First-principles data

formula & symmetry & theory & result \\
\hline
Sc$_{3}$CuN & Cmcm & DFT-r2SCAN & heat of formation -0.93 eV/atom \\
Ca$_{2}$NiIrN$_{2}$ & Pmmm & DFT-r2SCAN & average Ca Bader charge 1.46 e; average Ni Bader charge 0.12 e; average Ir Bader charge -0.18 e; average N Bader charge -1.42 e \\
Hf$_{2}$Au$_{2}$Al & Cmmm & DFT-r2SCAN & heat of formation -0.50 eV/atom \\
BaPdPtBi2 & P21/m & r2SCAN+rVV10 & n(Bi 6s) per atom summed over filled states 1.8; occupied Bi 6s band centre relative to E$_{F}$ -11.16 eV; n(Bi 6p) per atom summed over filled states 3.6; occupied Bi 6p band centre relative to E$_{F}$ -3.12 eV \\
Y$_{4}$GeTe$_{2}$Se & P2/m & r2SCAN+rVV10 & unscreened free-electron (Drude) plasma energy 3.57 eV; smallest eigenvalue of the unscreened plasma frequency tensor 2.89 eV; energy of the lowest plasmon mode 16.16 eV; absorptance averaged over the solar spectrum in the opaque limit 60 %; VLT (10 nm film) 49 %; bandwidth of hyperbolic dispersion 0.19 eV \\
Y2Pt9Al16 & Immm & DFT-r2SCAN & product of resistivity and electron mean free path along the least favourable axis 62.3 ×10⁻¹⁶ Ω m² \\
Ba$_{2}$CuAl & R3m & r2SCAN+rVV10 & total magnetic moment per atom 0.14 Bohr magnetons per atom \\
LuAuSi & P$\bar{6}$m2 & DFT-r2SCAN & calculated band gap with SOC 0.00 eV \\
CeB$_{2}$O$_{4}$Br & P$\bar{1}$ & r2SCAN+U & energy above hull (E$_{hull}$) 0.0 meV atom⁻¹; crystallographic density D$_{x}$ 4.55 g/cm^3 \\
BiSbTe$_{2}$ & P3m1 & r2SCAN+rVV10 & n(Bi 6s) per atom summed over filled states 1.9; occupied Bi 6s band centre relative to E$_{F}$ -11.41 eV; n(Bi 6p) per atom summed over filled states 2.8; occupied Bi 6p band centre relative to E$_{F}$ -3.83 eV; n(Sb 5s) per atom summed over filled states 1.9; occupied Sb 5s band centre relative to E$_{F}$ -9.33 eV \\
NbRuSn & P$\bar{6}$2m & DFT-r2SCAN & calculated band gap with SOC 0.00 eV \\
Ca$_{16}$Si$_{17}$N$_{34}$ & F$\bar{4}$3m & DFT-r2SCAN & bulk modulus of elasticity 133 GPa \\
EuGa$_{2}$Se$_{2}$S$_{2}$ & Cccm & r2SCAN+rVV10 & electron band mass 0.42 m0 \\
FrVTe$_{2}$ & C2/c & r2SCAN+rVV10 & magnetisation μ$_{0M}$ 0.14 T \\
Rb$_{2}$Al$_{2}$Si$_{3}$S$_{10}$ & Fdd2 & r2SCAN+rVV10 & average Rb Bader charge 0.86 e; average Al Bader charge 2.34 e; average Si Bader charge 2.70 e; average S Bader charge -1.45 e \\
ZrIrPdZn & F$\bar{4}$3m & DFT-r2SCAN & interband imaginary permittivity ε″ at 3 eV 14; interband imaginary permittivity ε″ at 5 eV 15 \\
CoFePaO$_{6}$ & P4$_{2}$nm & r2SCAN+U & valence-band effective DOS at room temperature 9.8e+19 cm^-3; splitting between the top valence band and the next same-spin band 0.00 eV; energy separation between the spin-up and spin-down valence-band maxima 0.16 eV \\
NiSnAs & P2$_{1}$/c & DFT-r2SCAN & cell volume per atom 18.0 A^3/atom \\
C$_{11}$H$_{16}$Cl$_{3}$N$_{5}$Pd & P$\bar{1}$ & r2SCAN+rVV10 & valence-band hole effective mass at an angle of 14° to a 10 m0; hole mass m$_{h}$ at 6° off the b-axis 17 m0 \\
Th2Pd & I4/mcm & DFT-r2SCAN & Drude plasma energy ħΩ_p 3.86 eV; RMS Fermi velocity 3.97 ×10⁵ m/s; λ × ρ$_{0}$ 14.2 ×10⁻¹⁶ Ω m²; minimum plasma frequency 3.85 eV; plasma frequency along the direction where it is highest 3.86 eV; figure of merit ρλ along the optimal transport axis 14.1 ×10⁻¹⁶ Ω m² \\
ordered Ag$_{2}$In$_{0.5}$Ga$_{0.5}$ & Cmcm & DFT-r2SCAN & CIELAB lightness 89; redness (a*) -1; CIE b* 0.00; colour coordinate C* (CIELAB) 1 \\
Li3V(HPO4)(PO4)(OH) & C2/m & r2SCAN+U & valence-band effective DOS at room temperature 1.2e+21 cm^-3; splitting between the top valence band and the next same-spin band 0.00 eV; energy separation between the spin-up and spin-down valence-band maxima 1.62 eV \\
half-Heusler LaPtBi & F$\bar{4}$3m & r2SCAN+rVV10 & n(Bi 6s) per atom summed over filled states 1.7; occupied Bi 6s band centre relative to E$_{F}$ -11.10 eV; n(Bi 6p) per atom summed over filled states 3.5; occupied Bi 6p band centre relative to E$_{F}$ -2.72 eV \\
Sr$_{2}$RhZn$_{2}$ & C2/m & DFT-r2SCAN & elastic constant C$_{46}$ 2.8 GPa \\